We ran DFT-r2SCAN on Mo substituting for Ni at the Σ5 (310)[001] symmetric tilt grain boundary in fluorite NiSi2 (site of lowest segregation energy, one solute atom per 0.92 nm²) and found that its shortest Mo–Si interatomic distance involving the solute is 2.46 Å, its shortest Mo–Ni interatomic distance involving the solute is 2.75 Å, its Bader charge of the Mo solute is 0.37 e, its Hirshfeld magnetic moment on the Mo solute atom is 0.00 μ_B and its Voronoi volume V_V of solute Mo is 13.1 Å^3.